Simulation summary

1. Tl2HfO3 [P21]: r2SCAN+rVV10 formation enthalpy -2.14 eV atom⁻¹
2. La4O4TeF2 [I4/mmm]: r2SCAN meta-GGA theoretical band gap 2.53 eV
3. BaInGe4N7 [P63mc]: r2SCAN meta-GGA mass density 6.30 g/cm^3, energy relative to competing phases -30 meV atom⁻¹, E_coh 4.47 eV atom⁻¹
4. Rb6Cu3MnTa2Se4S8 [Fddd]: r2SCAN meta-GGA cell volume per atom 28.9 Å³ per atom